Computed values

Calculations on the reaction [C11H19O2]* + HfCl4 → Cl* + [C11H19O2]HfCl3 at a full inhibitor layer of 2,2,6,6-tetramethyl-3,5-heptanedione (enol) (bound by Hthd + OH* → C11H19O2* + H2O; 1.4 per nm²) on amorphous SiO2 with 4.1 OH per nm² (1.45 nm² cell) with r2SCAN+rVV10 (remark: an unconfirmed saddle; one patch of a glass that a learned potential made; the reference layer relaxed to a lower form; the slab has a lower form) yield a Bader charge of the reacting Si atom at the transition state of 3.27 e, a Bader charge of the reacting O atom at the transition state of -1.36 e, a Bader charge of the reacting Hf atom at the transition state of 2.53 e and a Bader charge of the reacting Cl atom at the transition state of -0.66 e.